Simulation summary

## fluorinated alpha-Al2O3(0001) with 15.3 bridging F/nm², following adsorption of 2.9 HF/nm², surface unit cell of 1.37 nm²
r²SCAN+rVV10 results
remark: a rebuilt layer, which a real surface needn't reach; from a provisional projection
mean ICOHP per F-Al bond, added F with 2 Al neighbors: -4.95 eV
average F–Al ICOBI of added F atoms coordinated to 2 Al: 0.35